Computed values

formula	symmetry	theory	result
double perovskite Ba₂EuO₆Sb	-	r2SCAN	europium site moment 5.90 μB
Cd₂ILiO₆	R3̄, No. 148	r2SCAN	Vzz(I) -0.109 ×10²¹ V/m²; quadrupole asymmetry parameter for iodine 0.00; magnitude of the I quadrupole coupling constant 1.82 MHz; highest I NQR frequency 0.546 MHz; Vzz(O) 13.2 ×10²¹ V/m²; quadrupole asymmetry parameter for oxygen 0.25